r2SCAN+rVV10 predicts that the reaction Sn-O + NH3 → Sn-NH2 + H-O of one molecule with one Sn-O bond in vitreous SnO2 (once reacted, at one 2.04-Å bond, selected as giving a low product energy, whose attacked Sn carries 6 O and whose leaving O carries 2 Sn set at 141° to the bond) (remark: a learned potential made the glass; other bonds change too) has an atoms-in-molecules (AIM) charge on the Sn undergoing attack of 2.54 e, a net Bader charge on the departing O of -1.33 e, a net Bader charge on the reacting molecule's N of -1.42 e and a Bader charge on the transferred H atom of 0.65 e.